ZrFe6SiGe5 (space group P-6m2) was studied in DFT-LDA, where its N(E) within ~0.4 eV of E_F equals 1.016 states/eV per atom, its spin polarisation of the electronic states near the Fermi level equals -43.45 % and its highest spin moment of any atom equals 1.164 Bohr magnetons.

A neutral Ga self-interstitial (Ga_i) in InGa3N4 (space group P6_3mc) (simulation box of 48 atoms) was studied in r2SCAN meta-GGA, where its maximum atomic displacement in the host lattice equals 1.201 Å.

Within SevenNet-l3i5 (machine-learned potential), the PtNiSi2 (010) surface (space group Pmc2_1) (film thickness 5.9 Å) is found to have a surface energy per unit area of 1.80 J/m².

Within GGA-PBE, Al4P3Sb (space group Cm) is found to have a heat of formation of -0.46 eV per atom.

Within PET-OMAD-S+D3(BJ) (machine-learned potential), a nanosheet of InGaSeTe (space group P3m1) (N = 3 layers) is found to have a cleavage energy of 0.60 J/m².

Ag incorporated on the Zn sublattice (Ag_Zn) in MgZnO2 (space group P3m1) (1 out of 9) was studied in DFT-LDA, where its net μ_spin per cell equals 1 Bohr magnetons and its highest spin moment of any atom equals 0.264 Bohr magnetons.

Within GGA-PBEsol, the cadmium antimonide (001) surface (space group Pbca) (film thickness 8.5 Å) is found to have a surface energy per unit area of 0.32 J/m².

P incorporated on the O sublattice (P_O) (site 1 of 3) in KLaTi2O6 (space group Amm2) (16.7% P-doped) was studied in RPBE, where its calculated electronic gap between occupied and empty levels equals 0.000 eV.

Within MACE-MPA-0 (machine-learned potential), SnSiO4 (space group Pmn2_1) is found to have a heat of formation of -2.16 eV per atom.

NaLiTaNbO6 (space group R3) was studied in SevenNet-0 (machine-learned potential), where its G_H equals 49.99 GPa, its VRH-averaged elastic modulus E equals 128.0 GPa, its elastic stiffness constant C11 equals 167.9 GPa, its elastic stiffness constant C12 equals 50.65 GPa, its elastic stiffness constant C13 equals 62.43 GPa and its elastic stiffness constant C33 equals 191.8 GPa.

The (11-20) surface of MgSiN2 (space group P3m1) (4.7 Å film) was studied in SevenNet-0 (machine-learned potential), where its surface energy per unit area equals 1.20 J/m².

scheelite-type lead tungstate was studied in HSE06@PBE, where its calculated smallest valence-to-conduction band gap at the same k-point equals 4.760 eV. Experimentally, it has a band gap of 3.9 eV (scheelite).

Within DFT-LDA, the manganese diselenide (001) surface (space group Pa-3) (film thickness 5.8 Å) (remark: not the ground state; doubtful: it includes the strain energy of another functional's geometry) is found to have a surface energy per unit area of 0.82 J/m².

the TaVH (010) surface (space group Cm) (film thickness 4.8 Å) was studied in GGA-PBEsol, where its surface energy per unit area equals 2.85 J/m².

A neutral Pt vacancy (V_Pt) (next to 8 Pt and 4 Rh) in Pt5Rh3 (space group I4/mmm) (-0.5% biaxial strain in the (001) plane, 32-atom supercell) was studied in GGA-PBEsol, where its average outward displacement of the defect's nearest neighbors equals -0.060 Å and its maximum atomic displacement in the host lattice equals 0.074 Å.

A nanosheet of Bi3SbTe6 (space group Cm) (N = 3 layers) was studied in r2SCAN+D3(BJ), where its reciprocal of the direction-averaged inverse hole effective mass equals 0.442 m0.